Simulation summary

formula  space group  case  theory  electronic density of states near the Fermi level (within about 0.4 eV) [states/eV per atom]
ScFe2CP  Cmcm  Zr substituting for Sc, 1 in 6  r²SCAN  0.500
Hf4TaNb3N8  Pm  -  r2SCAN-L  0.266
SnGe  Cm  -  HSEsol  0.041
Sr2IrCoSi2  P-4m2  neutral Ar interstitial, 24-atom cell  TASK  0.429